Computed values

* Hf (P63/mmc), F migration by the interstitial mechanism, at the highest saddle for diffusion in three dimensions, F next to 3 Hf: r²SCAN (remark: rough, from a coarse k-mesh) relaxation volume 12.1 Å3